Computed values

compound & method & remark & result \\
\hline
Fm-3m CaF2(111) on R-3m CdCl2(0001) & r2SCAN+rVV10 & - & interfacial work of separation 0.296 J/m²; shortest distance across the interface 3.18 Å; dipole potential step across the interface 0.218 eV \\
P63/mmc BN(0001) on Fd-3m Si(110), fit 3 & r2SCAN+rVV10 & - & interfacial work of separation 0.257 J/m²; shortest distance across the interface 3.36 Å; dipole potential step across the interface -0.458 eV \\
P63/mmc Nb2GaC(0001)/Fm-3m ZrO2(111) stack & r2SCAN+rVV10 & this method failed a lab check: work of separation & interfacial work of separation 2.06 J/m² \\
Fd-3m C(110)/F-43m BN(110) stack & r2SCAN+rVV10 & - & interfacial work of separation 7.44 J/m²; shortest distance across the interface 1.53 Å \\
Fm-3m SrF2(110) on Pnma La2TiO5(100) & r2SCAN+rVV10 & - & interfacial work of separation 1.26 J/m²; shortest distance across the interface 2.37 Å; dipole potential step across the interface -0.508 eV \\
Fm-3m CeO2(111) on Fm-3m CaF2(111) & r2SCAN+rVV10 & - & interfacial work of separation 1.43 J/m²; shortest distance across the interface 2.41 Å; dipole potential step across the interface 0.0622 eV \\
Cmcm YGe(001)/P63mc GaN(10-10) stack & r2SCAN+rVV10 & this method failed a lab check: work of separation & interfacial work of separation 2.44 J/m² \\
Pm-3n Nb3Pt(110)/F-43m ZnS(110) stack & r2SCAN+rVV10 & this method failed a lab check: work of separation & interfacial work of separation 2.26 J/m² \\
P42/mnm TiO2(101)/C2/m ZnV2O6(001) stack & r2SCAN+rVV10 & - & interfacial work of separation 1.41 J/m²; shortest distance across the interface 1.86 Å; dipole potential step across the interface 0.935 eV \\
R-3c AlF3(10-11)/R-3 ZnSnF6(01-12) stack & r2SCAN+rVV10 & - & interfacial work of separation 0.932 J/m²; shortest distance across the interface 1.73 Å; dipole potential step across the interface 1.47 eV \\
P-62m TaN(10-11)/Fm-3m SrTe(100) stack & r2SCAN+rVV10 & this method failed a lab check: work of separation & interfacial work of separation 1.16 J/m² \\
Fm-3m TaN(100) on P4/mmm TiAlN2(001) [rock salt (100)] & r2SCAN+rVV10 & - & interfacial work of separation 1.94 J/m²; shortest distance across the interface 2.14 Å; contact potential difference (CPD) 1.46 eV \\
Fm-3m CoO(100) on Fm-3m NiO(100) & r2SCAN+rVV10 & - & interfacial work of separation 2.36 J/m²; shortest distance across the interface 2.11 Å; dipole potential step across the interface -0.243 eV \\
P4/mmm CoPt(001)/P-3m1 ZrS2(0001) stack & r2SCAN+rVV10 & this method failed a lab check: work of separation & interfacial work of separation 1.60 J/m² \\
Ta-terminated ε-Fe2N-type Ta2N(0001)–W(110) interface & r2SCAN+rVV10 & - & interfacial work of separation 6.84 J/m²; W_adh (upper limit 2 × metal surface energy) 6.84 J/m²; equilibrium contact angle 41.6 degrees; metal–substrate distance 2.27 Å \\
Fm-3m Ar(100)/Fm-3m HoN(100) stack & r2SCAN+rVV10 & - & interfacial work of separation 0.185 J/m²; shortest distance across the interface 3.29 Å; dipole potential step across the interface -0.685 eV \\
P21/c TaON(100)/P-1 HfZrO4(001) [baddeleyite (001)] stack & r2SCAN+rVV10 & - & interfacial work of separation 2.68 J/m²; shortest distance across the interface 2.02 Å; dipole potential step across the interface 0.851 eV \\
Fm-3m BaS(100)/P42/m PdS(001) stack & r2SCAN+rVV10 & - & interfacial work of separation 0.924 J/m²; shortest distance across the interface 2.28 Å; dipole potential step across the interface -1.56 eV \\
F-43m SiGe(110)/Fm-3m LiF(100) stack & r2SCAN+rVV10 & - & interfacial work of separation 0.244 J/m²; shortest distance across the interface 1.73 Å; dipole potential step across the interface 1.91 eV \\
Hf(0001) on Sr-ended SrHfO3(101) (orthorhombic perovskite structure) & r2SCAN+rVV10 & this method failed a lab check: a work of adhesion's change between two substrates & interfacial work of separation 1.39 J/m²; W_adh (upper limit 2 × metal surface energy) 1.39 J/m²; equilibrium contact angle 111 degrees \\
Fm-3m TaC(100)/I4/mmm Pt2Si(112) stack & r2SCAN+rVV10 & - & interfacial work of separation 2.03 J/m²; shortest distance across the interface 1.99 Å; contact potential difference (CPD) -1.68 eV \\
Fm-3m Pt(110)/P41212 Ti5Si4(001) stack, lattice match 3 & r2SCAN+rVV10 & - & interfacial work of separation 5.66 J/m²; shortest distance across the interface 2.28 Å; contact potential difference (CPD) 1.01 eV \\
Fm-3m RbI(110)/Pnma BaI2(101) stack, lattice match 3 & r2SCAN+rVV10 & - & interfacial work of separation 0.323 J/m²; shortest distance across the interface 3.48 Å; dipole potential step across the interface -0.916 eV \\
Fm-3m CaS(100) on P63/mmc MnTe(10-12) & r2SCAN+rVV10 & - & interfacial work of separation 0.549 J/m²; shortest distance across the interface 2.43 Å; dipole potential step across the interface -1.08 eV \\